DFT results

- AlAgSe2 (space group P3m1), (11-20) surface plane, 7.4 Å thick film: PBEsol+D3 electron affinity χ 3.75 eV